Computed values

formula, functional, remark, hopping rate per path for step descent at 25 °C [s⁻¹], hopping rate per path for step descent at 100 °C [s⁻¹], hopping rate per path for step descent at 250 °C [s⁻¹], hopping rate per path for step descent at 400 °C [s⁻¹]
isolated Cr adatom at a close-packed step edge of Ag(100), transition-state theory on r2SCAN+rVV10, this method missed its lab check on barriers, 23, 4200, 1.5e+06, 4.1e+07